Simulation summary

Task: estimate the HSE result for a Ge dangling bond backed by two Si and one Ge near the interface of SiO$_{2}$ on relaxed Si$_{0.25}$Ge$_{0.75}$(001) (d$_{int}$ = 1.4 Å (in Si$_{0.25}$Ge$_{0.75}$, from interface #1)) (remark: one site in one model; one charge is only metastable; this method failed its lab check on Si and SiC).
Answer: vertical level above valence band of Si0.25Ge0.75 (charge +1 to 0) 0.23 eV, relaxation energy after the vertical transition (charge +1 to 0) 0.27 eV, vertical level above valence band of Si0.25Ge0.75 (charge 0 to +1) -0.37 eV, relaxation energy after the vertical transition (charge 0 to +1) 0.33 eV and mass-weighted displacement ΔQ between the charge states (+1/0) 3.9 amu^½ Å